compound; case; theory; remark; result
amorphous gallium-zinc oxide (5:1 Ga:Zn); "Ga atom (neighbours O at 1.79, 1.79 and 1.83 Å; nearest metal Ga at 2.73 Å; 1.98 Å from the defect) at an O vacancy holding one H (charge 0; as H on metal; the missing O was bonded to 2 Ga and 1 Zn; nearest metals Ga at 1.8 Å, Ga at 2.0 Å, Zn at 2.4 Å, Ga at 3.1 Å and Ga at 3.1 Å)"; HSE06 on r²SCAN geometries; "a learned potential made the glass; this form is never the stable one in HSE06"; "s-orbital spin population in the atom's PAW sphere 0.030 electrons; p spin population ρ_p inside the atom's PAW sphere 0.081 electrons; atomic d spin population ρ_d within the PAW radius 0.021 electrons"
a-InGaZnO4 cooled at a rate of 3 × 10¹² K/s; "In atom (neighbours O at 2.08, 2.10, 2.14, 2.22, 2.37 and 2.48 Å; nearest metal Zn at 3.13 Å; 4.07 Å from the defect) at an O vacancy (charge +1; the missing O was bonded to 2 In, 1 Ga and 1 Zn; nearest metals Ga at 1.6 Å, Zn at 2.0 Å, In at 2.1 Å, In at 2.5 Å and Zn at 3.3 Å)"; r2SCAN; "a learned potential made the glass; this form is never the stable one in HSE06"; "s-orbital spin population in the atom's PAW sphere -0.002 electrons; p spin population ρ_p inside the atom's PAW sphere -0.001 electrons; atomic d spin population ρ_d within the PAW radius 0.000 electrons"
a-In–Ga–Zn–O with cation ratio In:Ga:Zn = 1:3:2; "Ga atom (neighbours O at 1.84, 1.85, 1.87 and 1.88 Å; nearest metal In at 3.00 Å; 2.71 Å from the defect) at interstitial H (charge 0; as H on metal; nearest metals In at 2.2 Å, Ga at 2.7 Å, Ga at 2.9 Å, Zn at 3.0 Å and Zn at 3.0 Å)"; r2SCAN; "a learned potential made the glass; this form is never the stable one in HSE06"; "s-orbital spin population in the atom's PAW sphere -0.001 electrons; p spin population ρ_p inside the atom's PAW sphere -0.003 electrons; atomic d spin population ρ_d within the PAW radius 0.000 electrons"
a-In–Ga–Zn–O with cation ratio In:Ga:Zn = 4:1:1; "O atom (neighbours In at 2.07 Å (which has 6 O), In at 2.16 Å (4 O), In at 2.28 Å (6 O), In at 2.51 Å (6 O); 3.25 Å from the defect) at an O vacancy (charge +1; the missing O was bonded to 2 In and 1 Ga; nearest metals In at 1.9 Å, In at 2.0 Å, Ga at 2.8 Å, In at 3.2 Å and In at 4.0 Å)"; HSE06 on r²SCAN geometries; "a learned potential made the glass; it may ionize in a larger cell; this form is never the stable one in HSE06"; "s-orbital spin population in the atom's PAW sphere 0.004 electrons; p spin population ρ_p inside the atom's PAW sphere 0.038 electrons"
amorphous In-Ga oxide (In:Ga = 1:2); "Ga atom (neighbours O at 1.80, 1.86 and 1.89 Å; nearest metal Ga at 2.92 Å; 1.84 Å from the defect) with the most spin in its sphere at an O vacancy (charge +1; the missing O was bonded to 1 In and 3 Ga; nearest metals Ga at 1.8 Å, Ga at 1.8 Å, Ga at 2.3 Å, In at 2.8 Å and Ga at 3.1 Å)"; r2SCAN; "a learned potential made the glass; this form is never the stable one in HSE06"; "s-orbital spin population in the atom's PAW sphere 0.110 electrons; p spin population ρ_p inside the atom's PAW sphere 0.112 electrons; atomic d spin population ρ_d within the PAW radius 0.007 electrons"
amorphous indium-gallium oxide (1:1 In:Ga); "Ga atom (neighbours O at 1.82, 1.84, 1.86 and 1.89 Å; nearest metal Ga at 2.82 Å; 2.3 Å from the defect) at interstitial H (charge 0; as H on metal; nearest metals In at 1.9 Å, Ga at 2.3 Å, In at 2.5 Å, Ga at 2.9 Å and In at 3.1 Å)"; r2SCAN; "a learned potential made the glass; the structure isn't a minimum in HSE06; this form is never the stable one in HSE06"; "s-orbital spin population in the atom's PAW sphere -0.003 electrons; p spin population ρ_p inside the atom's PAW sphere -0.006 electrons; atomic d spin population ρ_d within the PAW radius 0.000 electrons"
amorphous indium-zinc oxide (2:1 In:Zn); "O atom (neighbours Zn at 1.96 Å (which has 4 O), In at 2.08 Å (5 O), In at 2.11 Å (5 O); 2.92 Å from the defect) at an O vacancy (charge +1; the missing O was bonded to 3 In; nearest metals In at 1.5 Å, In at 1.9 Å, In at 3.4 Å, Zn at 3.5 Å and In at 3.5 Å)"; HSE06 on r²SCAN geometries; "a learned potential made the glass; it may ionize in a larger cell; this form is never the stable one in HSE06"; "s-orbital spin population in the atom's PAW sphere 0.003 electrons; p spin population ρ_p inside the atom's PAW sphere 0.032 electrons"
a-In–Ga–Zn–O with cation ratio In:Ga:Zn = 2:3:1; "O atom (neighbours In at 2.12 Å (which has 5 O), In at 2.22 Å (5 O), In at 2.24 Å (6 O), In at 2.36 Å (4 O); 3.19 Å from the defect) at an O vacancy (charge +1; the missing O was bonded to 1 In and 2 Ga; nearest metals Ga at 1.8 Å, In at 1.9 Å, Ga at 2.8 Å, Ga at 3.2 Å and Ga at 3.6 Å)"; r2SCAN; "a learned potential made the glass; this form is never the stable one in HSE06"; "s-orbital spin population in the atom's PAW sphere 0.005 electrons; p spin population ρ_p inside the atom's PAW sphere 0.060 electrons"